Compound  Case  Method  Seebeck coefficient at 300 K and a carrier concentration of 1e+18 cm⁻³ [μV K⁻¹]  Seebeck coefficient at 300 K and a carrier concentration of 1e+19 cm⁻³ [μV K⁻¹]  Seebeck coefficient at 300 K and a carrier concentration of 1e+20 cm⁻³ [μV K⁻¹]  Seebeck coefficient at 300 K and a carrier concentration of 1e+21 cm⁻³ [μV K⁻¹]
cubic calcium titanium oxide  valence-band holes  r²SCAN+SOC  709  511  316  142